Calculated properties

r2SCAN with HSE06 band edges run on ordered Ga0.25Al0.75N (space group #8), holmium-for-gallium substitution finished: emission width at 300 K (electron capture at charge +1) = 0.49 eV
r²SCAN run on Er2Mg2Ru (space group I4/mmm), (001) surface, ending in Mg over Er finished: work function = 3.20 eV
HSE run on baddeleyite-type HfO2, complex of an indium-for-hafnium substitution and an oxygen vacancy (remark: shallow levels aren't counted) finished: highest stable charge = 2 e, lowest stable charge = -3 e
HSE run on Sr3Sc2O6 (103) surface (space group #139), Sr termination above 2 O, from the bulk band edges finished: ionization potential = 4.12 eV
r2SCAN+rVV10 with HSE06 band edges run on wurtz-kesterite Ag2CdSnS4, antisite tin on the cadmium sublattice, in the growth that favours it most (remark: further charges may be stable) finished: formation energy with Fermi level in mid gap = 0.97 eV
r2SCAN+rVV10 with HSE06 band edges run on Sb2S3 (space group #2), magnesium-for-antimony substitution, site 2i at 0.39 0.37 0.83, in the growth that favours it most finished: formation energy with Fermi level at valence band top (charge +1) = 0.97 eV, formation energy with Fermi level at valence band top (charge -1) = 2.62 eV
r2SCAN+rVV10 run on In2GeS (space group #122), Ge–In exchange defect, charge: 0 finished: energy to exchange two nearby atoms = 1.57 eV
r²SCAN run on inverse perovskite Yb3SnO finished: nearest neighbours (Yb–O) = 2.38 Å, nearest neighbours (Yb–Sn) = 3.36 Å
r²SCAN run on SrInF5 (space group C2/c), (11-2) surface, ending in F over F and F finished: filled surface states above valence top = 0.60 eV, tensile surface stress averaged over directions = 0.6 N/m
r2SCAN+rVV10 run on Ag2SnTeS2 (space group #44), hole trapped by its own lattice distortion (remark: no self-trapped carrier was found) finished: trapping energy = 0.00 eV
r²SCAN run on Ta2NbO7F (100) surface (space group #65), 2 O termination above Ta2NbO3F, from the bulk band edges finished: ionization potential = 7.60 eV
HSE run on ZrP2S8 (space group P-4n2), (001) surface, ending in S over half a plane of S, P and S, from the bulk band edges finished: ionization potential = 6.67 eV
r²SCAN run on MgRu2O6 (space group P321), (10-10) surface, ending in O over 2 O and MgRu finished: surface energy = 1.25 J/m²
r2SCAN with HSE06 band edges run on β-Sr2SiO4 (space group #14), strontium vacancy, site 4e at 0.31 0.16 0.08 (remark: further charges may be stable) finished: zero phonon line (electron capture at charge -1) = 4.38 eV, relaxation energy (electron capture at charge -1) = 1.54 eV, mean phonon energy (electron capture at charge -1) = 66 meV, lower bound on the Huang Rhys factor (electron capture at charge -1) = 23.3, classical barrier to nonradiative capture (electron capture at charge -1) = 1.31 eV, emission peak if radiative (electron capture at charge -1) = 2.84 eV
r2SCAN+rVV10 with HSE06 band edges run on V2O5 (space group #63), oxygen vacancy, site 8f at 0 0.25 0.57 (remark: further charges may be stable; From another starting structure this defect rearranged the whole cell, so a lower form exists, its energies are upper limits, and its levels may be wrong) finished: zero phonon line (hole capture at charge +1) = 2.77 eV, relaxation energy (hole capture at charge +1) = 0.56 eV, mean phonon energy (hole capture at charge +1) = 89 meV, classical barrier to nonradiative capture (hole capture at charge +1) = 2.15 eV, emission peak if radiative (hole capture at charge +1) = 2.20 eV, emission width at 300 K (hole capture at charge +1) = 0.54 eV
r²SCAN run on Th2Tl (space group I4/mcm), (101) surface, ending in Th over Tl finished: tensile surface stress averaged over directions = 1.6 N/m